| Crystal | Theory | Remark | Energy barrier for passing through the monolayer from the landing site [eV] |
|---|---|---|---|
| one Rh atom on free-standing monolayer 1T-TiS2 with two S vacancies, one in each face and as close as they can be | HSE06+rVV10 on r²SCAN+rVV10 geometries | not checked against measurements; the empty opening is metastable; a trap on the path costs more to leave; assumes that the spin changes freely | 0.37 |